Calculated properties

DFT-r2SCAN predicts that BaSrCaWO6 (Cm, No. 8) has a net magnetic moment μ of 0.00 Bohr magnetons per atom.
DFT-PBEsol predicts that LiMgPdCu (P4/nmm, No. 129) has a net magnetic moment μ of 0.00 Bohr magnetons per atom.
DFT-HSE06 predicts that KOsO3 (R-3, No. 148) has a computed E_g of 2.10 eV.
DFT-r2SCAN predicts that Mg4Mn5(AsO4)6 (P21/c) has a computed E_g of 1.97 eV.
HSEsol predicts that Li2AuSb (F-43m, No. 216) has a formation energy from the elements of -0.60 eV atom⁻¹.
DFT-r2SCAN predicts that La3Nb2N6 (I4/mmm, No. 139) has a ρ_calc of 6.81 g/cm^3, a decomposition energy ΔE_d (compound minus competing phases) of -214 meV per atom, a cohesive energy of 6.41 eV atom⁻¹ and an electronic DOS g(E_F) of 0.17 per eV per atom.
DFT-r2SCAN predicts that PtInGa (P4/nmm) has an elastic shear modulus of 25 GPa and a tensile modulus of 71 GPa.
DFT-r2SCAN gives NaSiBO4 (P6_3, No. 173) (non-spin-polarized) a ρ_calc of 2.93 g/cm^3 and a cohesive energy of 6.03 eV atom⁻¹.
DFT-HSE06 gives Li2Se (Pnma) a computed direct band gap of 4.09 eV.
r2SCAN+U predicts that MnFeRe2O8 (Cm, No. 8) has a ρ_calc of 7.68 g/cm^3 and a decomposition energy ΔE_d (compound minus competing phases) of 19 meV per atom.
r2SCAN+rVV10 predicts that Rb2AuInI6 (P1, No. 1) has a formation energy from the elements of -0.93 eV atom⁻¹.
r2SCAN+rVV10 gives Rb2SiSeS2 (C2/m, No. 12) a volume of 30.1 Å3/atom.